rVV10 run on TiMoTe4 in P-6m2, V substituting for Ti, 11.1% V finished: a = 3.690 Å, unit-cell edge length c = 13.90 Å, mean distance between the dopant and its 6 nearest neighbours = 2.761 Å, relative change in mean atomic volume = -0.496 %